Compound & System & Functional & Remark & r(Al–Br) (newly formed bond, product) [Å] \\
\hline
OH/H-terminated AlN(10$\bar{1}$0) (one OH per surface Al, one H per surface N) & etch step *Al + *OH + HBr(g) → *Al-Br + H2O(g) (HBr turning OH into H2O), periodic slab with a lateral area of 0.93 nm² & r2SCAN+rVV10 & the surface is metastable, as it has a lower form & 2.32 \\